Relaxed structures from a DFT study of interstitial H at the Ga core of the perfect 60° dislocation in GaAs (F-43m)

They can include metastable forms and reference structures, such as a clean host or a free molecule. Learned potentials proposed many of the starting structures, and made any amorphous part.

The defect in the perfect supercell (As288Ga288H, charge +1), relaxed in r2SCAN:
577
Lattice="20.8284 -19.6372 0 20.8284 19.6372 0 0 0 16.0337" pbc="T T T"
As 20.832 -17.177 -0.001
Ga 23.149 -16.361 -0.001
As 23.145 -13.907 -0.001
Ga 25.46 -13.091 -0.001
As 11.569 -10.628 0
As 18.516 -10.628 -0.001
As 25.457 -10.636 -0.001
Ga 13.885 -9.812 -0.001
Ga 20.832 -9.813 -0.001
Ga 27.771 -9.821 -0.002
As 13.886 -7.36 0
As 20.83 -7.361 0
As 27.769 -7.365 -0.001
Ga 9.257 -6.543 0
Ga 16.201 -6.543 0
Ga 23.144 -6.544 0
As 9.257 -4.09 0
As 16.201 -4.09 0
As 23.144 -4.09 0
As 30.083 -4.092 0
Ga 4.633 -3.272 -0.001
Ga 11.572 -3.273 0
Ga 18.515 -3.273 0
Ga 25.456 -3.271 0
As 4.63 -0.818 0
As 11.572 -0.819 0
As 18.515 -0.82 0
As 25.456 -0.817 0
As 32.388 -0.817 0
Ga 6.945 0 0
Ga 13.886 -0.003 0
Ga 20.828 -0.002 0
Ga 27.767 0.005 -0.001
As 6.943 2.454 0
As 13.886 2.451 0
As 20.829 2.452 0
As 27.768 2.458 0
Ga 9.258 3.268 0
Ga 16.2 3.266 0
Ga 23.141 3.272 0
As 9.256 5.723 0
As 16.2 5.72 -0.001
As 23.142 5.727 0
As 30.083 5.733 -0.001
Ga 11.571 6.534 -0.001
Ga 18.515 6.534 -0.001
Ga 25.455 6.547 0
As 25.456 9.001 0
Ga 20.83 9.81 -0.001
Ga 27.77 9.821 0
As 27.771 12.275 0
Ga 23.147 13.089 0
Ga 18.545 16.364 0.012
Ga 19.7 -16.331 2.004
As 19.682 -13.886 2.004
As 26.612 -13.913 2.004
Ga 15.043 -13.079 2.004
Ga 21.998 -13.078 2.004
As 15.043 -10.628 2.004
As 21.991 -10.628 2.004
As 28.921 -10.647 2.004
Ga 10.412 -9.812 2.004
Ga 17.359 -9.813 2.004
Ga 24.305 -9.814 2.004
As 10.413 -7.359 2.004
As 17.358 -7.36 2.004
As 24.302 -7.361 2.004
As 31.217 -7.39 2.004
Ga 33.53 -6.614 2.004
Ga 12.728 -6.543 2.004
Ga 19.673 -6.544 2.004
Ga 26.615 -6.544 2.004
As 5.786 -4.091 2.004
As 12.729 -4.09 2.004
As 19.673 -4.09 2.004
As 26.616 -4.09 2.004
As 33.489 -4.143 2.004
Ga 35.87 -3.812 2.004
Ga 8.101 -3.272 2.004
Ga 15.043 -3.273 2.004
Ga 21.986 -3.273 2.004
Ga 28.926 -3.268 2.004
H 35.87 -1.963 2.006
As 1.161 -0.818 2.004
As 8.1 -0.819 2.004
As 15.043 -0.82 2.004
As 21.986 -0.819 2.004
As 28.925 -0.815 2.004
As 35.871 -0.425 2.004
Ga 3.478 0.002 2.004
Ga 10.415 -0.002 2.004
Ga 17.357 -0.003 2.004
Ga 24.298 0.001 2.004
Ga 31.231 0.014 2.004
Ga 38.29 0.077 2.004
As 3.473 2.455 2.004
As 10.414 2.452 2.004
As 17.358 2.451 2.004
As 24.299 2.455 2.004
As 31.237 2.464 2.004
As 38.207 2.514 2.004
Ga 5.788 3.271 2.004
Ga 12.729 3.266 2.004
Ga 19.671 3.267 2.004
Ga 26.611 3.276 2.004
Ga 33.542 3.298 2.004
As 12.728 5.721 2.004
As 19.672 5.721 2.004
As 26.613 5.73 2.004
As 33.554 5.746 2.004
Ga 8.098 6.537 2.004
Ga 15.043 6.532 2.004
Ga 21.985 6.542 2.004
Ga 28.925 6.55 2.004
As 15.043 8.988 2.004
As 21.986 8.997 2.004
As 28.927 9.004 2.004
Ga 10.406 9.793 2.004
Ga 17.359 9.795 2.004
Ga 24.3 9.817 2.004
As 17.363 12.253 2.004
As 24.301 12.272 2.004
Ga 19.679 13.073 2.004
Ga 26.616 13.092 2.004
As 19.688 15.532 2.004
Ga 22.003 16.366 2.004
As 20.832 -17.177 4.01
Ga 23.149 -16.361 4.01
As 16.202 -13.891 4.011
As 23.145 -13.907 4.009
Ga 18.52 -13.079 4.011
Ga 25.46 -13.091 4.009
As 11.569 -10.628 4.009
As 18.516 -10.628 4.009
As 25.457 -10.636 4.009
Ga 13.885 -9.812 4.009
Ga 20.832 -9.813 4.009
Ga 27.771 -9.821 4.01
As 13.886 -7.36 4.008
As 20.83 -7.361 4.008
As 27.769 -7.365 4.009
Ga 30.081 -6.55 4.014
Ga 9.257 -6.543 4.009
Ga 16.201 -6.543 4.008
Ga 23.144 -6.544 4.008
As 9.257 -4.09 4.009
As 16.201 -4.09 4.008
As 23.144 -4.09 4.008
As 30.083 -4.092 4.008
Ga 4.633 -3.272 4.009
Ga 11.572 -3.273 4.008
Ga 18.515 -3.273 4.008
Ga 25.456 -3.271 4.008
Ga 32.394 -3.273 4.04
As 4.63 -0.818 4.009
As 11.572 -0.819 4.008
As 18.515 -0.82 4.008
As 25.456 -0.817 4.008
As 32.388 -0.817 4.008
As 39.348 -0.817 4.018
Ga 0.014 0.005 4.011
Ga 6.945 0 4.008
Ga 13.886 -0.003 4.008
Ga 20.828 -0.002 4.008
Ga 27.767 0.005 4.01
As 6.943 2.454 4.008
As 13.886 2.451 4.008
As 20.829 2.452 4.008
As 27.768 2.458 4.009
As 34.703 2.514 4.026
Ga 9.258 3.268 4.008
Ga 16.2 3.266 4.008
Ga 23.141 3.272 4.008
Ga 30.079 3.281 4.011
Ga 37.035 3.298 4.02
As 9.256 5.723 4.009
As 16.2 5.72 4.009
As 23.142 5.727 4.008
As 30.083 5.733 4.009
Ga 11.571 6.534 4.009
Ga 18.515 6.534 4.009
Ga 25.455 6.547 4.009
Ga 32.394 6.559 4.011
As 11.568 8.989 4.01
As 18.517 8.989 4.01
As 25.456 9.001 4.008
Ga 13.884 9.795 4.01
Ga 20.83 9.81 4.009
Ga 27.77 9.821 4.008
As 13.882 12.253 4.013
As 20.832 12.267 4.01
As 27.771 12.275 4.009
Ga 16.212 13.023 4.03
Ga 23.147 13.089 4.008
As 23.146 15.544 4.011
Ga 18.544 16.364 3.996
As 37.062 -4.143 4.066
Ga 34.66 0.077 4.098
Ga 19.678 -16.357 6.014
As 19.673 -13.904 6.013
As 26.615 -13.91 6.013
Ga 15.042 -13.079 6.017
Ga 21.989 -13.088 6.013
As 15.043 -10.628 6.014
As 21.987 -10.634 6.013
As 28.927 -10.64 6.013
Ga 10.412 -9.812 6.014
Ga 17.358 -9.812 6.014
Ga 24.301 -9.818 6.013
As 10.413 -7.359 6.013
As 17.358 -7.36 6.013
As 24.3 -7.364 6.013
As 31.239 -7.371 6.015
Ga 33.552 -6.564 6.018
Ga 12.728 -6.543 6.013
Ga 19.673 -6.544 6.013
Ga 26.612 -6.546 6.014
As 5.786 -4.091 6.014
As 12.729 -4.09 6.013
As 19.672 -4.091 6.013
As 26.613 -4.092 6.012
As 33.548 -4.106 6.026
Ga 8.101 -3.271 6.013
Ga 15.043 -3.273 6.013
Ga 21.986 -3.273 6.012
Ga 28.924 -3.272 6.015
Ga 35.844 -3.273 6.032
As 1.161 -0.817 6.015
As 8.1 -0.818 6.013
As 15.043 -0.82 6.013
As 21.986 -0.819 6.012
As 28.923 -0.817 6.013
As 35.876 -0.817 6.021
Ga 3.477 0.002 6.013
Ga 10.415 -0.002 6.013
Ga 17.358 -0.003 6.013
Ga 24.298 0.001 6.013
Ga 31.232 0.006 6.021
Ga 38.19 0.014 6.02
As 3.474 2.456 6.014
As 10.414 2.452 6.013
As 17.358 2.451 6.013
As 24.299 2.455 6.013
As 31.239 2.461 6.014
As 38.188 2.464 6.016
Ga 5.789 3.273 6.013
Ga 12.729 3.266 6.013
Ga 19.671 3.267 6.013
Ga 26.61 3.276 6.013
Ga 33.541 3.308 6.035
As 12.728 5.721 6.013
As 19.672 5.722 6.013
As 26.613 5.729 6.013
As 33.551 5.753 6.02
Ga 8.101 6.542 6.013
Ga 15.043 6.533 6.014
Ga 21.985 6.542 6.013
Ga 28.925 6.55 6.014
As 15.043 8.989 6.016
As 21.987 8.998 6.014
As 28.927 9.004 6.013
Ga 10.412 9.809 6.014
Ga 17.361 9.792 6.019
Ga 24.3 9.818 6.013
As 17.369 12.247 6.033
As 24.3 12.273 6.013
Ga 19.678 13.087 6.013
Ga 26.615 13.092 6.013
As 19.672 15.546 6.015
Ga 21.991 16.366 6.013
As 20.83 -17.179 8.018
Ga 23.147 -16.361 8.017
As 16.2 -13.903 8.018
As 23.144 -13.908 8.017
Ga 18.516 -13.086 8.018
Ga 25.459 -13.091 8.017
As 11.568 -10.626 8.02
As 18.515 -10.633 8.017
As 25.457 -10.637 8.017
Ga 13.884 -9.812 8.018
Ga 20.83 -9.816 8.017
Ga 27.771 -9.821 8.017
As 13.886 -7.359 8.017
As 20.829 -7.363 8.017
As 27.77 -7.366 8.017
Ga 9.256 -6.541 8.016
Ga 16.2 -6.543 8.017
Ga 23.143 -6.545 8.017
Ga 30.082 -6.549 8.019
As 9.257 -4.088 8.017
As 16.201 -4.09 8.017
As 23.143 -4.092 8.017
As 30.08 -4.093 8.018
As 37.029 -4.093 8.018
Ga 4.63 -3.271 8.017
Ga 11.572 -3.272 8.017
Ga 18.515 -3.274 8.017
Ga 25.455 -3.272 8.017
Ga 32.388 -3.271 8.027
As 4.63 -0.818 8.018
As 11.572 -0.819 8.017
As 18.515 -0.82 8.017
As 25.455 -0.818 8.017
As 32.397 -0.817 8.019
As 39.344 -0.815 8.019
Ga 0.004 0.006 8.018
Ga 6.945 0.001 8.017
Ga 13.886 -0.003 8.017
Ga 20.828 -0.003 8.017
Ga 27.766 0.003 8.019
Ga 34.706 0.007 8.025
As 6.944 2.454 8.017
As 13.886 2.451 8.017
As 20.829 2.451 8.016
As 27.768 2.457 8.017
As 34.713 2.461 8.018
Ga 9.259 3.27 8.017
Ga 16.201 3.266 8.017
Ga 23.141 3.272 8.017
Ga 30.079 3.279 8.019
Ga 37.027 3.282 8.02
As 9.257 5.725 8.017
As 16.201 5.721 8.018
As 23.142 5.726 8.017
As 30.083 5.732 8.018
Ga 11.572 6.539 8.017
Ga 18.516 6.534 8.019
Ga 25.455 6.547 8.017
Ga 32.392 6.561 8.024
As 11.571 8.995 8.017
As 18.518 8.989 8.023
As 25.456 9.001 8.017
Ga 13.885 9.808 8.018
Ga 20.83 9.815 8.017
Ga 27.77 9.821 8.017
As 13.885 12.265 8.02
As 20.83 12.272 8.018
As 27.771 12.275 8.017
Ga 16.196 13.085 8.02
Ga 23.145 13.091 8.017
As 23.142 15.546 8.018
Ga 18.515 16.369 8.018
Ga 19.674 -16.358 10.021
As 19.672 -13.906 10.021
As 26.615 -13.91 10.021
Ga 15.041 -13.084 10.021
Ga 21.988 -13.089 10.021
As 15.042 -10.632 10.021
As 21.986 -10.635 10.021
As 28.928 -10.639 10.021
Ga 10.409 -9.808 10.021
Ga 17.358 -9.815 10.021
Ga 24.3 -9.818 10.021
As 10.412 -7.356 10.021
As 17.358 -7.362 10.021
As 24.299 -7.364 10.021
As 31.24 -7.368 10.021
Ga 33.552 -6.551 10.021
Ga 12.728 -6.542 10.021
Ga 19.672 -6.545 10.021
Ga 26.612 -6.547 10.021
As 5.785 -4.09 10.021
As 12.729 -4.089 10.021
As 19.672 -4.092 10.021
As 26.611 -4.092 10.021
As 33.556 -4.095 10.021
Ga 8.1 -3.271 10.021
Ga 15.043 -3.273 10.021
Ga 21.986 -3.274 10.021
Ga 28.921 -3.272 10.021
Ga 35.866 -3.271 10.021
As 1.158 -0.816 10.021
As 8.1 -0.818 10.021
As 15.043 -0.82 10.021
As 21.985 -0.82 10.021
As 28.925 -0.818 10.021
As 35.872 -0.816 10.021
Ga 3.474 0.002 10.021
Ga 10.415 -0.001 10.021
Ga 17.358 -0.004 10.021
Ga 24.297 0 10.021
Ga 31.235 0.006 10.021
Ga 38.185 0.008 10.021
As 3.473 2.456 10.021
As 10.415 2.453 10.021
As 17.358 2.45 10.021
As 24.298 2.454 10.021
As 31.24 2.459 10.021
As 38.186 2.46 10.021
Ga 5.788 3.273 10.021
Ga 12.729 3.268 10.021
Ga 19.672 3.265 10.021
Ga 26.61 3.276 10.021
Ga 33.552 3.28 10.021
As 12.729 5.723 10.021
As 19.674 5.719 10.021
As 26.611 5.729 10.021
As 33.555 5.734 10.021
Ga 8.101 6.543 10.021
Ga 15.043 6.537 10.021
Ga 21.986 6.543 10.021
Ga 28.924 6.55 10.021
As 15.043 8.993 10.021
As 21.987 8.999 10.021
As 28.927 9.004 10.021
Ga 10.413 9.813 10.021
Ga 17.356 9.812 10.021
Ga 24.3 9.819 10.021
As 17.358 12.27 10.021
As 24.301 12.273 10.021
Ga 19.672 13.091 10.021
Ga 26.615 13.093 10.021
As 19.67 15.546 10.021
Ga 21.987 16.367 10.021
As 20.83 -17.179 12.024
Ga 23.147 -16.361 12.025
As 16.2 -13.903 12.024
As 23.144 -13.908 12.025
Ga 18.516 -13.086 12.024
Ga 25.459 -13.091 12.025
As 11.568 -10.626 12.022
As 18.515 -10.633 12.025
As 25.457 -10.637 12.025
Ga 13.884 -9.812 12.024
Ga 20.83 -9.816 12.025
Ga 27.771 -9.821 12.024
As 13.886 -7.359 12.025
As 20.829 -7.363 12.025
As 27.77 -7.366 12.025
Ga 9.256 -6.541 12.026
Ga 16.2 -6.543 12.025
Ga 23.143 -6.545 12.025
Ga 30.082 -6.549 12.023
As 9.257 -4.088 12.025
As 16.201 -4.09 12.025
As 23.143 -4.092 12.025
As 30.08 -4.093 12.024
As 37.029 -4.093 12.024
Ga 4.63 -3.271 12.025
Ga 11.572 -3.272 12.025
Ga 18.515 -3.274 12.025
Ga 25.455 -3.272 12.025
Ga 32.388 -3.271 12.015
As 4.63 -0.817 12.024
As 11.572 -0.819 12.025
As 18.515 -0.82 12.025
As 25.455 -0.818 12.025
As 32.397 -0.817 12.024
As 39.344 -0.815 12.024
Ga 0.004 0.006 12.024
Ga 6.945 0.001 12.025
Ga 13.886 -0.003 12.025
Ga 20.828 -0.003 12.025
Ga 27.766 0.003 12.023
Ga 34.707 0.007 12.017
As 6.944 2.454 12.025
As 13.886 2.451 12.025
As 20.829 2.451 12.025
As 27.768 2.457 12.025
As 34.713 2.461 12.024
Ga 9.259 3.27 12.025
Ga 16.201 3.266 12.025
Ga 23.141 3.272 12.025
Ga 30.079 3.279 12.023
Ga 37.027 3.282 12.022
As 9.257 5.725 12.025
As 16.201 5.721 12.024
As 23.142 5.726 12.025
As 30.083 5.732 12.024
Ga 11.572 6.539 12.025
Ga 18.516 6.534 12.023
Ga 25.455 6.547 12.025
Ga 32.392 6.561 12.018
As 11.571 8.995 12.024
As 18.518 8.989 12.019
As 25.456 9.001 12.025
Ga 13.885 9.808 12.024
Ga 20.83 9.815 12.025
Ga 27.77 9.821 12.025
As 13.885 12.265 12.022
As 20.83 12.272 12.023
As 27.771 12.275 12.025
Ga 16.196 13.085 12.021
Ga 23.145 13.091 12.024
As 23.142 15.546 12.024
Ga 18.515 16.369 12.024
Ga 19.678 -16.357 14.028
As 19.673 -13.904 14.029
As 26.615 -13.91 14.029
Ga 15.042 -13.079 14.025
Ga 21.989 -13.088 14.029
As 15.043 -10.628 14.028
As 21.987 -10.635 14.029
As 28.927 -10.64 14.029
Ga 10.412 -9.812 14.028
Ga 17.358 -9.812 14.028
Ga 24.301 -9.818 14.029
As 10.413 -7.359 14.029
As 17.358 -7.36 14.029
As 24.3 -7.364 14.029
As 31.239 -7.371 14.027
Ga 33.552 -6.565 14.024
Ga 12.728 -6.543 14.029
Ga 19.673 -6.544 14.029
Ga 26.612 -6.546 14.028
As 5.786 -4.091 14.028
As 12.729 -4.09 14.029
As 19.672 -4.091 14.03
As 26.613 -4.092 14.03
As 33.548 -4.106 14.016
Ga 8.101 -3.271 14.029
Ga 15.043 -3.273 14.029
Ga 21.986 -3.273 14.03
Ga 28.924 -3.272 14.027
Ga 35.844 -3.273 14.01
As 1.161 -0.817 14.027
As 8.1 -0.818 14.029
As 15.043 -0.82 14.029
As 21.986 -0.819 14.03
As 28.923 -0.817 14.028
As 35.876 -0.817 14.021
Ga 3.477 0.002 14.029
Ga 10.415 -0.002 14.029
Ga 17.358 -0.003 14.029
Ga 24.298 0.001 14.029
Ga 31.232 0.006 14.021
Ga 38.19 0.014 14.022
As 3.474 2.456 14.028
As 10.414 2.452 14.029
As 17.358 2.451 14.029
As 24.299 2.455 14.029
As 31.239 2.461 14.028
As 38.188 2.464 14.026
Ga 5.789 3.273 14.029
Ga 12.729 3.266 14.029
Ga 19.671 3.267 14.029
Ga 26.61 3.276 14.028
Ga 33.541 3.308 14.008
As 12.728 5.721 14.028
As 19.672 5.722 14.028
As 26.613 5.729 14.029
As 33.551 5.753 14.022
Ga 8.101 6.542 14.029
Ga 15.043 6.533 14.028
Ga 21.985 6.542 14.029
Ga 28.925 6.55 14.028
As 15.043 8.989 14.026
As 21.987 8.997 14.028
As 28.927 9.004 14.029
Ga 10.412 9.809 14.028
Ga 17.361 9.792 14.023
Ga 24.3 9.818 14.029
As 17.369 12.247 14.008
As 24.3 12.273 14.029
Ga 19.678 13.087 14.029
Ga 26.615 13.092 14.029
As 19.672 15.545 14.027
Ga 21.991 16.366 14.029
Ga 34.66 0.077 15.944
As 16.202 -13.892 16.031
Ga 18.52 -13.079 16.031
Ga 30.081 -6.55 16.028
As 37.062 -4.143 15.975
Ga 32.394 -3.273 16.002
As 39.348 -0.817 16.024
Ga 0.014 0.005 16.031
As 34.703 2.514 16.016
Ga 30.079 3.281 16.03
Ga 37.035 3.298 16.022
Ga 32.394 6.559 16.031
As 11.568 8.989 16.032
As 18.517 8.989 16.032
Ga 13.884 9.795 16.031
As 13.882 12.253 16.028
As 20.832 12.267 16.032
Ga 16.212 13.023 16.011
As 23.146 15.544 16.031
